We ran rev-vdW-DF2 on OH adsorbed on Mo(321) precovered with 3.6 N(CH3)2 per nm² (1.11 nm² cell) and found that its d$_{min}$(O–Mo), adsorbate O to surface Mo is 2.10 angstrom and its O–H bond length in the adsorbate is 0.98 angstrom.